Simulation summary

r2SCAN+rVV10//rev-vdW-DF2 predicts that the reaction RhCl3* → RhCl2* + Cl* on Si-terminated MnP-type RhSi(011) (axes b < a < c) precovered with 7.6 Cl per nm² (slab area 1.58 × 10⁻¹⁴ cm² per cell) (remark: the same calculation in rev-vdW-DF2 missed its lab check on clean surfaces' barriers; the layer rearranges into a higher form than its reference, and a lower one may exist; any barrier to entering the layer is left out) has a transition-state energy relative to the gas-phase reactant of -2.56 eV.
r2SCAN+rVV10//rev-vdW-DF2 predicts that *Rh(CH₂CHCH₂)(CO)₂ → *Rh(CH₂CHCH)(CO)₂ + *H on CH₂CHCH₂*-precovered Rh(211), 1.9 CH₂CHCH₂* nm⁻² (slab area 1.07 × 10⁻¹⁴ cm² per cell) (remark: the same calculation in rev-vdW-DF2 missed its lab check on clean surfaces' barriers; the slab's lower magnetic state isn't used) has a transition-state energy relative to the gas-phase reactant of -3.82 eV and a ΔE_a,app (covered − clean), with gas-phase reference states of 0.68 eV.
r2SCAN+rVV10//rev-vdW-DF2 gives the elementary step SiH₃N(C(CH₃)(NCH(CH₃)₂))(CH(CH₃)₂)* → SiH₂N(C(CH₃)(NCH(CH₃)₂))(CH(CH₃)₂)* + H* over Cu(111) (remark: the same calculation in rev-vdW-DF2 missed its lab check) a transition-state energy relative to the gas-phase reactant of -1.50 eV.
rev-vdW-DF2 predicts that the reaction SiH3CH3* → CH3* + SiH3* on Si-terminated Mo3Si(110) precovered with 7.4 CH3 per nm² (slab area 1.35 × 10⁻¹⁴ cm² per cell) (remark: this method missed its lab check on clean surfaces' barriers; the layer has a lower arrangement that the search missed; the layer rearranges into a higher form than its reference, and a lower one may exist) has a transition-state energy relative to the gas-phase reactant of 0.56 eV and a ΔE_a,app (covered − clean), with gas-phase reference states of 1.10 eV.
optB88-vdW//rev-vdW-DF2 predicts that the surface reaction HCOOH_ads → COOH_ads + H_ads on Ir(211) with 12.8 × 10¹⁴ cm⁻² of preadsorbed F (slab area 1.09 × 10⁻¹⁴ cm² per cell) (remark: the same calculation in rev-vdW-DF2 missed its lab check on clean surfaces' barriers; the layer rearranges into a higher form than its reference, and a lower one may exist; any barrier to entering the layer is left out) has a transition-state energy relative to the gas-phase reactant of 0.32 eV.
RPBE//rev-vdW-DF2 predicts that the reaction Mo(N(CH3)2)4* → Mo(N(CH3)2)3* + N(CH3)2* on Mo(321) precovered with 3.0 N(CH3)2 per nm² (slab area 1.67 × 10⁻¹⁴ cm² per cell) has a transition-state energy relative to the gas-phase reactant of 3.24 eV.
optB88-vdW//rev-vdW-DF2 predicts that the reaction AlH3(N(CH3)3)* → AlH2(N(CH3)3)* + H* on Al/Ir-terminated IrAl(110) precovered with 6.8 Cl per nm² (slab area 1.02 × 10⁻¹⁴ cm² per cell) (remark: the same calculation in rev-vdW-DF2 missed its lab check on clean surfaces' barriers; the saddle has no imaginary mode on a rigid slab; any barrier to entering the layer is left out) has a transition-state energy relative to the gas-phase reactant of -3.14 eV.
r2SCAN+rVV10//rev-vdW-DF2 gives CuI* decomposition to Cu* + I* over Al-terminated θ-CuAl₂ (001) pre-covered by 15.7 Al nm⁻² (slab area 1.46 × 10⁻¹⁴ cm² per cell) (remark: the same calculation in rev-vdW-DF2 missed its lab check on clean surfaces' barriers; the surface itself rearranges) a transition-state energy relative to the gas-phase reactant of -3.91 eV and a ΔE_a,app (covered − clean), with gas-phase reference states of -0.53 eV.
optB88-vdW//rev-vdW-DF2 gives the reaction Si2H6* → 2 SiH3* on Ru/Si-terminated CsCl-type RuSi(110) precovered with 7.2 Cl per nm² (slab area 0.97 × 10⁻¹⁴ cm² per cell) (remark: the same calculation in rev-vdW-DF2 missed its lab check on clean surfaces' barriers; the surface itself rearranges; the layer rearranges into a higher form than its reference, and a lower one may exist; any barrier to entering the layer is left out) a transition-state energy relative to the gas-phase reactant of -0.99 eV.
RPBE//rev-vdW-DF2 gives the reaction HCOOH* → HCO* + OH* on Ru(10-15) precovered with 1.2 dmbd per nm² (1.69 nm² cell, dmbd: 2,3-dimethylbutadiene) (remark: any barrier to entering the layer is left out) a transition-state energy relative to the gas-phase reactant of -0.08 eV.
r2SCAN+rVV10//rev-vdW-DF2 gives SiH₃N(CH₃)₂* splitting into N(CH₃)₂* and SiH₃* on the (111) facet of C54-TiSi₂, Si-terminated, with 1.7 C₆H₆ per nm² preadsorbed (slab area 1.82 × 10⁻¹⁴ cm² per cell) (remark: the same calculation in rev-vdW-DF2 missed its lab check on clean surfaces' barriers; the barrier may be too high, as the path starts above the reactants' lowest state; any barrier to entering the layer is left out) a transition-state energy relative to the gas-phase reactant of -0.67 eV.
optB88-vdW//rev-vdW-DF2 gives the reaction AlH(CH3)2* → Al(CH3)2* + H* on Al/Rh-terminated RhAl(110) precovered with 7.9 CH3 per nm² (1.01 nm² cell) (remark: the same calculation in rev-vdW-DF2 missed its lab check on clean surfaces' barriers; the surface itself rearranges; the layer rearranges into a higher form than its reference, and a lower one may exist; any barrier to entering the layer is left out) a transition-state energy relative to the gas-phase reactant of -0.33 eV.
r2SCAN+rVV10//rev-vdW-DF2 predicts that I elimination from adsorbed NbI₅ to adsorbed NbI₄ on Si-terminated NbSi₂(101̄2) already carrying 5.2 I/nm² (slab area 1.53 × 10⁻¹⁴ cm² per cell) (remark: the same calculation in rev-vdW-DF2 missed its lab check on clean surfaces' barriers; any barrier to entering the layer is left out; only an estimate, as no saddle converged) has a transition-state energy relative to the gas-phase reactant of -1.21 eV.
RPBE//rev-vdW-DF2 gives the reaction ZrCpCl3* → ZrCl3* + (Cp)* on Si-terminated ZrSi2(021) (axes c < a < b) a transition-state energy relative to the gas-phase reactant of 1.67 eV.
optB88-vdW//rev-vdW-DF2 predicts that the reaction Al(CH3)2(Cp)* → Al(CH3)(Cp)* + CH3* on Al-terminated NiAl(100) (remark: the same calculation in rev-vdW-DF2 missed its lab check) has a transition-state energy relative to the gas-phase reactant of -2.30 eV.
r2SCAN+rVV10//rev-vdW-DF2 predicts that the reaction Al(N(CH3)2)3* → Al(N(CH3)2)2* + N(CH3)2* on Al-terminated RuAl(100) precovered with 14.9 Al per nm² (slab area 1.61 × 10⁻¹⁴ cm² per cell) (remark: the same calculation in rev-vdW-DF2 missed its lab check on clean surfaces' barriers; the layer is metastable) has a transition-state energy relative to the gas-phase reactant of -1.73 eV and a ΔE_a,app (covered − clean), with gas-phase reference states of 0.46 eV.
RPBE//rev-vdW-DF2 gives the elementary step H₂* → 2 H* on the Al-terminated (110) surface of Al₃Ta bearing 10.0 preadsorbed C per nm² (slab area 1.4 × 10⁻¹⁴ cm² per cell) (remark: the surface itself rearranges; counts from the reactant's rearranged layer; may include a further rebuilding of the surface; a lower path may have been missed) a transition-state energy relative to the gas-phase reactant of 0.48 eV.
r2SCAN+rVV10//rev-vdW-DF2 predicts that the decomposition of SiH₂Cl₂* to SiH₂Cl* + Cl* over silicon-terminated tetragonal WSi₂(112) with preadsorbed tungsten (18.5 atoms/nm²) (slab area 1.24 × 10⁻¹⁴ cm² per cell) (remark: the same calculation in rev-vdW-DF2 missed its lab check on clean surfaces' barriers; the layer is metastable; only an estimate, as no saddle converged; further bonds break past the saddle) has a transition-state energy relative to the gas-phase reactant of -4.26 eV.
RPBE//rev-vdW-DF2 gives the decomposition of Si₂Cl₆* to SiCl₂SiCl₃* + Cl* over silicon-terminated tetragonal MoSi₂(112) with preadsorbed iodine (4.8 atoms/nm²) (slab area 1.24 × 10⁻¹⁴ cm² per cell) (remark: the barrier may be too high, as the path starts above the reactants' lowest state; the surface itself rearranges; the layer rearranges into a higher form than its reference, and a lower one may exist) a transition-state energy relative to the gas-phase reactant of 3.87 eV.
optB88-vdW//rev-vdW-DF2 gives the reaction Co(CH2CHCH2)(CO)3* → Co(CH2CHCH2)(CO)2* + CO* on Co/Si-terminated CoSi(100) precovered with 2.6 N(CH3)2 per nm² (1.56 nm² cell) (remark: the same calculation in rev-vdW-DF2 missed its lab check on clean surfaces' barriers) a transition-state energy relative to the gas-phase reactant of -1.50 eV.
r2SCAN+rVV10//rev-vdW-DF2 gives the reaction NiCp2* → Ni(Cp)* + (Cp)* on Ni/Si-terminated NiSi(111) precovered with 2.6 H per nm² (slab area 1.54 × 10⁻¹⁴ cm² per cell) (remark: the same calculation in rev-vdW-DF2 missed its lab check on clean surfaces' barriers; any barrier to entering the layer is left out; DFT didn't follow the whole path) a transition-state energy relative to the gas-phase reactant of 0.09 eV.
RPBE//rev-vdW-DF2 predicts that the reaction SiH3CH3* → CH3* + SiH3* on Si-terminated NiSi2(111) precovered with 15.6 Si per nm² (1.15 nm² cell) has a transition-state energy relative to the gas-phase reactant of 2.20 eV.
r2SCAN+rVV10//rev-vdW-DF2 gives the reaction NiCp(NO)* → Ni(Cp)* + NO* on Ni-terminated δ-Ni2Si(100) (axes b < a < c) precovered with 2.9 N(CH3)2 per nm² (slab area 1.05 × 10⁻¹⁴ cm² per cell) (remark: the same calculation in rev-vdW-DF2 missed its lab check on clean surfaces' barriers; the barrier may be too high, as the path starts above the reactants' lowest state; the layer rearranges into a higher form than its reference, and a lower one may exist) a transition-state energy relative to the gas-phase reactant of -2.00 eV and a ΔE_a,app (covered − clean), with gas-phase reference states of 0.60 eV.
optB88-vdW//rev-vdW-DF2 gives the reaction Al(CH3)F2* → AlF2* + CH3* on Pt(111) (remark: the same calculation in rev-vdW-DF2 missed its lab check) a transition-state energy relative to the gas-phase reactant of -1.72 eV.